Computed values

We ran HISS on Si on C's site near the interface of nitrided SiO2 on the polar faces of 4H-SiC (0.4 Å into the 4H-SiC from interface 2, the C face, (000-1), of 4H-SiC against nitrided SiO2, at a site bonded to 1 O + 3 Si) (remark: one site in one model; the same calculation in HSE06 missed its lab check) and found that its defect level (+1/0) above EV of 4H-SiC is 0.20 eV.